First-principles data

Formula & Case & Functional & Remark & avg. cation Bader charge, cation plane no. 13 [e] & avg. cation Bader charge, cation plane no. 14 [e] & avg. cation Bader charge, cation plane no. 15 [e] & avg. cation Bader charge, cation plane no. 16 [e] & avg. cation Bader charge, cation plane no. 17 [e] \\
\hline
tetragonal-phase (P4mm) BaTiO3 (001) capacitor with a SrO-ended SrRuO3(001) lower electrode and an Ag(001) upper electrode, shorted & 17 cation planes thick, ending in TiO2, cubic perovskite SrRuO3 and fcc Ag strained to fit the film, abrupt single-domain model, polarized away from the top interface, reached by spontaneous reversal from the opposite polarity, planes counted from the interface that the polarization points away from & r2SCAN+rVV10 & not checked against measurements & 2.29 & 1.56 & 2.29 & 1.56 & 2.27 \\